DFT results

PBEsol predicts that WNi2B2 (C2/m) has a net magnetic moment of 0.00 μB/atom. r²SCAN+U gives GeNiO5Tl2 (P21, No. 4) a net magnetic moment of 0.00 μB/atom. r2SCAN predicts that Y2Ge3N4 (I4/mmm) has a net magnetic moment of 0.00 μB/atom. r2SCAN gives Sb4Sr3Y2 (P1, No. 1) a net magnetic moment of 0.00 μB/atom. r²SCAN+U gives NiGaO3 (Pna21) a net magnetic moment of 0.20 μB/atom. r²SCAN+rVV10 predicts that Al4As5In (C2, No. 5) has a net magnetic moment of 0.00 μB/atom. r2SCAN gives fluorite-type PtSn2 a net magnetic moment of 0.00 μB/atom. r2SCAN gives CaN2NiSn (P21/m, No. 11) (remark: the magnetic order is undecided) a net magnetic moment of 0.13 μB/atom. r²SCAN+rVV10 gives CoLi2S7Ta3 (Pm, No. 6) a net magnetic moment of 0.00 μB/atom. r2SCAN predicts that Mn5Rh4Pt (R-3m) has a net magnetic moment of 0.00 μB/atom. r2SCAN gives CaMgO5Rh2 (P2/m, No. 10) a net magnetic moment of 0.00 μB/atom. r2SCAN predicts that AsCsRa (F-43m, No. 216) has a net magnetic moment of 0.00 μB/atom. r²SCAN+rVV10 gives BrCoI (I212121, No. 24) a net magnetic moment of 0.00 μB/atom. r²SCAN+rVV10 predicts that Ag3NbS5Zr (P1, No. 1) has a net magnetic moment of 0.00 μB/atom. r2SCAN predicts that Ca2Ni7 (R-3m, No. 166) (remark: the magnetic order is undecided) has a net magnetic moment of 0.33 μB/atom. r2SCAN predicts that Mn4NbW (F-43m, No. 216) has a net magnetic moment of 0.00 μB/atom. r²SCAN+rVV10 predicts that NbRuTe6W (Pmn21, No. 31) has a net magnetic moment of 0.00 μB/atom. r2SCAN predicts that BO4SrY (Pnma, No. 62) has a net magnetic moment of 0.00 μB/atom. r²SCAN+rVV10 gives CoS4ScV (P4122, No. 91) a net magnetic moment of 0.43 μB/atom. r²SCAN+rVV10 predicts that LaNiSb2 (P4/nmm, No. 129) has a net magnetic moment of 0.00 μB/atom. r²SCAN+U predicts that CoO6RuSr3 (C2/c, No. 15) has a net magnetic moment of 0.00 μB/atom. r2SCAN predicts that BiIr2O6 (P-31m, No. 162) has a net magnetic moment of 0.00 μB/atom. r2SCAN predicts that C2Mo3Tc (Pc, No. 7) has a net magnetic moment of 0.00 μB/atom. r2SCAN predicts that CoFe7Zr4 (P-3m1, No. 164) has a net magnetic moment of 1.21 μB/atom.